DFT results

## La4FeCuCo2Ge8 (Cm)
LDA results
remark: doubtful: it includes the strain energy of another functional's geometry
enthalpy of mixing ΔH_mix from the Amm2 end members La₂FeCoGe₄ and La₂CuCoGe₄: -13.42 meV/atom